First-principles data

PBEsol on HSE06 geometries gives Ca on Al's site next to Zr on Al's site in α-Al2O3 (R-3c) (charge +1, spin 1/2, about C1 symmetry, nucleus: O with 4 Al at 1.87 to 2.19 Å and 1 O at 2.12 Å, with the most spin) an isotropic part of the ¹⁷O hyperfine tensor of -35.4 MHz, an axial component of the ¹⁷O hyperfine tensor, (A∥ − A$_{iso}$)/2 of -64.1 MHz, a nuclear quadrupole coupling constant of ¹⁷O of -6.03 MHz and an integrated spin magnetization in the atom's Voronoi volume of 0.397 electrons.

r2SCAN on HSE06 geometries gives Mg on Ga's site next to S on O's site in beta-Ga2O3 (C2/m) (charge 0, spin 1/2, on the O site with 3 Ga at a mean 1.91 Å and the Ga site with 6 O at a mean 2.00 Å, about C1 symmetry, nucleus: O with 3 Ga at 1.88 to 2.04 Å, 2.49 Å from the atom with the most spin) (remark: this charge is never the stable one; in a test radical the isotropic part was over 25% off the all-electron value) an isotropic part of the ¹⁷O hyperfine tensor of -96.6 MHz and an axial component of the ¹⁷O hyperfine tensor, (A∥ − A$_{iso}$)/2 of -43.8 MHz.

PBEsol on HSE06 geometries predicts that the ($\mathrm{Zr_{Hf}}$–$\mathrm{Al_{Hf}}$) defect complex in m-hafnium dioxide (charge 0, spin 1/2, about C1 symmetry, nucleus: O with 1 Al at 2.12 Å and 2 Hf at 2.29 Å, with the most spin) (remark: a lower, rearranged state exists) has an isotropic part of the ¹⁷O hyperfine tensor of -23.7 MHz, an axial component of the ¹⁷O hyperfine tensor, (A∥ − A$_{iso}$)/2 of -87.8 MHz, a nuclear quadrupole coupling constant of ¹⁷O of -8.77 MHz and an integrated spin magnetization in the atom's Voronoi volume of 0.606 electrons.

hybrid DFT (HSE06) gives the ($\mathrm{Ca_{Y}}$–$\mathrm{Ca_{Y}}$) defect complex in cubic yttrium(III) oxide (charge -1, spin 1/2, on the Y site with 6 O at a mean 2.28 Å and the Y site with 6 O at a mean 2.28 Å, about C1 symmetry, nucleus: O with 3 Y at 2.24 to 2.27 Å and 1 Ca at 2.38 Å, 2.98 Å from the atom with the most spin) (remark: this charge is never the stable one) an isotropic part of the ¹⁷O hyperfine tensor of -5.08 MHz, an axial component of the ¹⁷O hyperfine tensor, (A∥ − A$_{iso}$)/2 of -6.44 MHz, a nuclear quadrupole coupling constant of ¹⁷O of -1.51 MHz, an asymmetry parameter η of 0.40, an integrated spin magnetization in the atom's Voronoi volume of 0.036 electrons and a N$_{s}$↑ − N$_{s}$↓ in the atom's PAW sphere of 0.001 electrons.

r2SCAN on HSE06 geometries gives the ($\mathrm{Ti_{Hf}}$–$\mathrm{La_{Hf}}$) defect complex in HfZrO$_{4}$ (hafnium zirconate) (Pc) (polar orthorhombic phase, Hf and Zr in alternate (001) planes, charge 0, spin 1/2, about C1 symmetry, nucleus: O with 2 Hf at 2.05 to 2.13 Å and 1 Zr at 2.18 Å, 2.68 Å from the atom with the most spin) (remark: a lower, rearranged state exists; in a test radical the isotropic part was over 25% off the all-electron value) an isotropic part of the ¹⁷O hyperfine tensor of -9.56 MHz and an axial component of the ¹⁷O hyperfine tensor, (A∥ − A$_{iso}$)/2 of -8.75 MHz.

PBEsol on HSE06 geometries predicts that the point defect $\mathrm{Co_{Ti}}$ in tetragonal strontium titanium oxide (I4/mcm) (charge 0, spin 1/2, about C1 symmetry, nucleus: O with 1 Co at 1.82 Å, 1 Ti at 2.16 Å and 4 Sr at 2.67 to 2.74 Å, 1.82 Å from the atom with the most spin) (remark: some of the distortion may be the host's own) has an isotropic part of the ¹⁷O hyperfine tensor of -5.47 MHz, an axial component of the ¹⁷O hyperfine tensor, (A∥ − A$_{iso}$)/2 of -19.7 MHz, a nuclear quadrupole coupling constant of ¹⁷O of -6.56 MHz and an integrated spin magnetization in the atom's Voronoi volume of 0.116 electrons.

PBEsol on HSE06 geometries predicts that C on O's site next to Si on Zr's site in monoclinic ZrO2 (P21/c) (charge +3, spin 1/2, on the O site with 3 Zr at a mean 2.09 Å, about C1 symmetry, nucleus: O with 1 Si at 1.74 Å and 3 Zr at 2.21 to 2.46 Å, 2.63 Å from the atom with the most spin) has an isotropic part of the ¹⁷O hyperfine tensor of -7.03 MHz, an axial component of the ¹⁷O hyperfine tensor, (A∥ − A$_{iso}$)/2 of -2.80 MHz, a nuclear quadrupole coupling constant of ¹⁷O of -2.40 MHz and an integrated spin magnetization in the atom's Voronoi volume of 0.018 electrons.

DD-PBE0 on HSE06 geometries predicts that the ($\mathrm{H_{i}}$–$\mathrm{B_{Si}}$) defect complex in zircon-type hafnium(IV) silicate (charge +1, spin 1/2, about C1 symmetry, nucleus: O with 1 B at 1.55 Å and 2 Hf at 2.33 to 2.46 Å, with the most spin) has an isotropic part of the ¹⁷O hyperfine tensor of -57.2 MHz, an axial component of the ¹⁷O hyperfine tensor, (A∥ − A$_{iso}$)/2 of -129 MHz, a nuclear quadrupole coupling constant of ¹⁷O of -13.4 MHz and an integrated spin magnetization in the atom's Voronoi volume of 0.857 electrons.

PBEsol on HSE06 geometries predicts that the point defect $\mathrm{Rh_{Zn}}$ in wurtzite zinc monoxide (charge 0, spin 3/2, about C3v symmetry, nucleus: O with 3 Zn at 1.96 Å and 1 Rh at 2.12 Å, 2.12 Å from the atom with the most spin, mean of 3 alike) has an isotropic part of the ¹⁷O hyperfine tensor of -18.2 MHz, an axial component of the ¹⁷O hyperfine tensor, (A∥ − A$_{iso}$)/2 of -5.03 MHz, a nuclear quadrupole coupling constant of ¹⁷O of -0.65 MHz and an integrated spin magnetization in the atom's Voronoi volume of 0.170 electrons.

hybrid DFT (HSE06) predicts that the point defect $\mathrm{Tc_{Ti}}$ in rutile (titanium(IV) oxide) (charge -2, spin 3/2, about Cs symmetry, nucleus: O with 2 Ti at 1.86 to 1.95 Å and 1 Tc at 2.06 Å, 2.06 Å from the atom with the most spin, mean of 2 alike) (remark: this charge is never the stable one) has an isotropic part of the ¹⁷O hyperfine tensor of -0.76 MHz, an axial component of the ¹⁷O hyperfine tensor, (A∥ − A$_{iso}$)/2 of -1.69 MHz, a nuclear quadrupole coupling constant of ¹⁷O of -2.60 MHz, an asymmetry parameter η of 0.68, an integrated spin magnetization in the atom's Voronoi volume of 0.037 electrons and a p contribution to the site's PAW-sphere spin magnetisation of 0.017 electrons.

hybrid DFT (HSE06) gives the ($\mathrm{O_{i}}$–$\mathrm{Ti_{In}}$) defect complex in bixbyite indium sesquioxide (Ia$\bar{3}$) (charge +2, spin 1/2, on the In site with 6 O at a mean 2.19 Å, about C1 symmetry, nucleus: O with 1 O at 1.31 Å, 1 Ti at 2.13 Å and 1 In at 2.27 Å, part of the defect and with the most spin) an isotropic part of the ¹⁷O hyperfine tensor of -46.9 MHz, an axial component of the ¹⁷O hyperfine tensor, (A∥ − A$_{iso}$)/2 of -94.0 MHz, an integrated spin magnetization in the atom's Voronoi volume of 0.531 electrons, a N$_{s}$↑ − N$_{s}$↓ in the atom's PAW sphere of 0.009 electrons and a p contribution to the site's PAW-sphere spin magnetisation of 0.450 electrons.

DD-PBE0 on HSE06 geometries predicts that the ($\mathrm{P_{Ge}}$–$\mathrm{Hf_{Ge}}$) defect complex in alpha-quartz germanium oxide (charge 0, spin 1/2, about C1 symmetry, nucleus: O with 2 Ge at 1.73 to 1.77 Å, 1.77 Å from the atom with the most spin) (remark: this charge is never the stable one) has an isotropic part of the ¹⁷O hyperfine tensor of -107 MHz, an axial component of the ¹⁷O hyperfine tensor, (A∥ − A$_{iso}$)/2 of -12.5 MHz, a nuclear quadrupole coupling constant of ¹⁷O of -7.54 MHz and an integrated spin magnetization in the atom's Voronoi volume of 0.080 electrons.

PBEsol on HSE06 geometries gives the point defect $\mathrm{Pd_{Sn}}$ in tetragonal rutile tin(IV) oxide (charge -1, spin 1/2, about C2h symmetry, nucleus: O with 1 Pd at 2.03 Å and 2 Sn at 2.05 Å, 2.03 Å from the atom with the most spin, mean of 2 alike) an isotropic part of the ¹⁷O hyperfine tensor of -35.3 MHz, an axial component of the ¹⁷O hyperfine tensor, (A∥ − A$_{iso}$)/2 of -2.25 MHz, a nuclear quadrupole coupling constant of ¹⁷O of 8.12 MHz and an integrated spin magnetization in the atom's Voronoi volume of 0.016 electrons.

PBEsol on HSE06 geometries predicts that the point defect $\mathrm{Os_{Mg}}$ in MgO (magnesium monoxide) (Fm$\bar{3}$m) (charge -1, spin 1/2, about D4h symmetry, nucleus: O with 5 Mg at 1.90 to 2.07 Å and 1 Os at 2.43 Å, 2.43 Å from the atom with the most spin, mean of 2 alike) has an isotropic part of the ¹⁷O hyperfine tensor of -153 MHz, an axial component of the ¹⁷O hyperfine tensor, (A∥ − A$_{iso}$)/2 of -15.5 MHz, a nuclear quadrupole coupling constant of ¹⁷O of -1.21 MHz and an integrated spin magnetization in the atom's Voronoi volume of 0.118 electrons.

DD-PBE0 on HSE06 geometries gives the ($\mathrm{S_{O}}$–$\mathrm{As_{Si}}$) defect complex in alpha-quartz silicon(IV) oxide (P3$_{2}$21) (charge 0, spin 1/2, about C1 symmetry, nucleus: O with 1 Si at 1.63 Å and 1 As at 1.79 Å, 4.02 Å from the atom with the most spin) an isotropic part of the ¹⁷O hyperfine tensor of -103 MHz, an axial component of the ¹⁷O hyperfine tensor, (A∥ − A$_{iso}$)/2 of -32.0 MHz, a nuclear quadrupole coupling constant of ¹⁷O of -6.49 MHz and an integrated spin magnetization in the atom's Voronoi volume of 0.180 electrons.